First-principles data

formula; space group; case; functional; remark; result
vitreous MgSiO3; -; reaction Mg-O + NH3 → Mg-NH2 + H-O of one molecule with one Mg-O bond, at one typical 1.96 Å bond of the attacked MgO4 unit, leaving-group O attached to 1 Si and 3 Mg, its other bonds at 90°, 95° and 156° to this one; rev-vdW-DF2 on r2SCAN+rVV10 geometries; "not checked against measurements; a learned potential made the glass; other bonds change too; the search is unsure in glasses with a metal"; insertion energy of the intact molecule from the gas phase to a site beside the bond in the empty glass 0.88 eV
amorphous InGaZnO_x (In/Ga/Zn molar ratio 3/2/1); -; "H atom (neighbours Ga at 1.57 Å (which has 3 O), Zn at 1.95 Å (4 O); nearest O at 2.36 and 2.57 Å) at an O vacancy with one H 3.3 Å away (charge 0; as H on metal; the missing O was bonded to 1 Ga and 3 Zn; the metals nearest to the vacant site are Ga at 1.7 Å, In at 1.9 Å, Zn at 2.2 Å, Ga at 3.3 Å and In at 3.8 Å)"; HSE06 on r2SCAN geometries; "a learned potential made the glass; this form is never the stable one in HSE06"; site-projected s spin magnetisation (PAW sphere) 0.001 electrons
amorphous Ga-Zn mixed oxide with a molar Ga-to-Zn ratio of 5:1; -; "O atom (bonded to 3 Ga and 1 Zn; to 3 Ga without the defect; 2.86 Å from the defect) at an O vacancy holding two H (charge 0; as two H on metals; the missing O was bonded to 3 Ga; nearest metals Ga at 1.9 Å, Ga at 2.1 Å, Ga at 2.6 Å, Ga at 3.0 Å and Ga at 3.4 Å)"; DFT-r2SCAN; "not checked against measurements; a learned potential made the glass; with the core hole its sign may differ"; "initial-state O 1s core-level binding energy shift relative to the O average in the defect-free film -0.03 eV; O 1s binding energy shift without final-state effects, relative to the same atom in the absence of the defect 0.06 eV"
β-Si3N4(0001) surface with 6.0 NH2 and 6.0 NH groups per nm²; -; "etch step (*N)HfF3 + HCl(g) → *NH + HfClF3(g) (HCl breaking the last Hf-N back bond; once the site has reacted with 2 HF; Hf in place of the reacting Si atom; the site also has a dative bond to *NH2), cell area 1.50 nm²"; transition-state theory on RPBE//r2SCAN+rVV10; "r2SCAN+rVV10 missed its lab check on barriers; a higher saddle may lie on the way"; "base-10 logarithm of the forward rate per unoccupied site in s⁻¹, from the gas at 1 Torr, 250 °C -9.4; base-10 logarithm of the forward rate per unoccupied site in s⁻¹, from the gas at 1 Torr, 600 °C -4.8; log10 of the rate constant (s⁻¹) from the adsorbed state at 25 °C -12.8; log10 of the rate constant (s⁻¹) from the adsorbed state at 250 °C -1.9; log10 of the rate constant (s⁻¹) from the adsorbed state at 600 °C 4.0"
(100) crystal face of the δ form of ZnCl2; -; reaction Zn* + Cl* + Htfac(g) → Zn(tfac)* + HCl(g) (tfac = trifluoroacetylacetonate) at a top Zn atom (originally bonded to 4 Cl), cell area 1.82 nm²; RPBE//r2SCAN+rVV10; not checked against measurements; energy change on ligand uptake 1.14 eV
a-SiOₓ (x = 1.75, Si40O70 model); -; one HF molecule; transition-state theory on r2SCAN on r2SCAN+rVV10 geometries; "not checked against measurements; the glass is a bond-switching model; uncertain by an order of magnitude or more; a real film may be far more permeable; in some cells one of the path's saddles is unconfirmed, so the barrier may be too low"; "5-cell median of log₁₀ permeability at 200 °C in the dilute limit, with permeability in mol·m/(m²·s·Pa) -18.1; 5-cell median of log₁₀ permeability at 400 °C in the dilute limit, with permeability in mol·m/(m²·s·Pa) -17.2; 5-cell median of log₁₀ permeability at 900 °C in the dilute limit, with permeability in mol·m/(m²·s·Pa) -16.2"
fluorinated wurtzite ZnO(10-10), with 11.9 F per nm²; -; ligand transfer F* + Ga(NMe2)3 → NMe2* + GaF(NMe2)2, which hands NMe2 to a top Zn atom (originally bonded to 4 F and 1 O), 1.34 nm² cell; r2SCAN+rVV10; "not checked against measurements; its electronic state is in doubt; the surface is metastable, as it has a lower form"; "energy of the deepest minimum found relative to the separated reactants -2.62 eV; ΔE_rxn from the most strongly bound state found to the separated products 1.90 eV"
Dy2O3; Ia-3; interstitial Fe; r2SCAN with HSE06 band edges; "a lower state may be missing; less sure for a partly filled d or f shell; a charge may not be stable; an unsure finite-size correction; the carriers may be the host's own; the host's gap may be too narrow"; "transition level ε(+5/+4) measured from the VBM 0.19 eV; transition level ε(+5/+4) measured down from the CBM 5.26 eV"